- ordered Hf0.5Zr0.5O2 in Pc, monoclinic, Sr-Sr pair (SrHf–SrHf), polar orthorhombic phase, Hf and Zr in alternate (001) planes, charge -1, spin 1/2, about C1 symmetry, nucleus: Sr with 8 O at 2.34 to 3.08 Å, part of the defect, 3.51 Å from the atom with the most spin: HSE06 (remark: this charge is never the stable one; the isotropic part lacks core polarization) a_iso(⁸⁷Sr) -0.12 MHz, axial hyperfine constant b(⁸⁷Sr) (with A∥ = a + 2b) -0.07 MHz
- tetragonal TiSrO3 in I4/mcm, tetragonal, H-Mg pair (H_i–Mg_Ti), charge 0, spin 1/2, about C1 symmetry, nucleus: Sr with 12 O at 2.61 to 2.92 Å, 2.81 Å from the atom with the most spin: PBEsol on HSE06 geometries (remark: this charge is never the stable one; some of the distortion may be the host's own; the isotropic part lacks core polarization) a_iso(⁸⁷Sr) 2.40 MHz, axial hyperfine constant b(⁸⁷Sr) (with A∥ = a + 2b) -0.12 MHz